DFT results

Within HSE06, TaNb2WC4 (space group R3m) is found to have a cell volume per atom of 10.8 Å³ per atom.